Q: What does a learned potential, harmonic, on a structure that the potential relaxed and DFT didn't give for GaMoO4 (space group C2/m, monoclinic)?
A: The minimum optical mode frequency at Γ from a machine-learning force field (MLFF, imaginary modes negative) is 109 cm-1, the maximum phonon frequency at Γ from a machine-learned interatomic potential (no NAC) is 865 cm-1, the lowest cell-doubling zone-boundary phonon frequency (MLIP, imaginary modes shown as negative) is 49 cm-1, the imaginary soft-mode frequency from an ML potential (most negative value, 0 if none) is 0 cm-1, the maximum phonon frequency (machine-learning potential) is 904 cm-1 and the average phonon frequency from a machine-learning interatomic potential is 408 cm-1.

Q: What does r2SCAN+rVV10 give for SnTaS2 (space group P63/mmc, hexagonal)?
A: The total magnetic moment per atom is 0.00 Bohr magnetons per atom.

Task: estimate the r²SCAN result for Cs2AgSnBr4Cl2 (space group I4/mmm, tetragonal).
Answer: volume per atom 33.0 Å³/atom

Q: What does r2SCAN+rVV10 give for Cs2GeI4 (space group Fmm2, orthorhombic)?
A: The calculated density is 4.35 g/cc, the energy relative to competing phases is 14 meV atom⁻¹ and the cohesive energy (E_coh) is 2.80 eV per atom.

Task: estimate the r²SCAN result for LiTl2ScCl6 (space group R-3).
Answer: E_form -1.91 eV per atom

Q: What does r²SCAN give for LaRh3Ga2 (space group P6/mmm, hexagonal)?
A: The total magnetic moment per atom is 0.00 Bohr magnetons per atom.

Task: estimate the PBEsol result for delafossite CuGaO2 (space group R-3m) (temperature: 300).
Answer: gain in phonon thermal conductivity at 300 K when every element is monoisotopic, calculated with PBEsol 1.7 %

Q: What does r²SCAN give for Bi4Re2O13 (space group Pc, monoclinic)?
A: The optical dielectric constant is 4.16.